Simulation summary

At the r²SCAN+rVV10 with HSE06 band edges level, MoSi2N4/MoSe2 bilayer (remark: this method failed a lab check: barrier for holes) shows a valence band offset Ev(bottom layer) − Ev(top layer) of 0.397 eV.
According to r²SCAN+rVV10, HfMo2(110)/Bi2Al4O9(001) (remark: this method failed a lab check: work of separation) has an interface separation energy of 2.71 J/m².
According to r²SCAN+rVV10 with HSE06 band edges, I4/mmm MoSi2(001) on F-43m InP(110) (remark: this method failed a lab check: a barrier's change between two metals on one substrate) has an electron injection barrier of 0.311 eV and a hole injection barrier of 1.07 eV.
At the r²SCAN+rVV10 with HSE06 band edges level, NaF(100) covered by KrF2(112) shows a valence band offset Ev(film) − Ev(substrate) of -1.75 eV and a conduction band offset Ec(film) − Ec(substrate) of -5.95 eV.
According to r²SCAN+rVV10 with HSE06 band edges, CuAu(101) on BeAl2O4(100) (olivine structure) has an electron injection barrier of 5.46 eV.
According to r2SCAN, the (010) surface plane of wurtzite-derived Mg2SbN3 (space group Cmc2_1) has a surface formation energy of 1.53 J/m².
According to r²SCAN+rVV10, ScPt3(110)/CoCr2O4(110), lattice match 2 (remark: this method failed a lab check: work of separation) has an interface separation energy of 2.00 J/m².
At the r²SCAN+rVV10 level, Pnnm CuSe2(010) on I4/mmm TiGa3(001) shows an interface separation energy of 2.37 J/m², a minimum distance across the interface d_min of 2.45 angstrom and a Φ(film) − Φ(substrate) of 0.928 eV.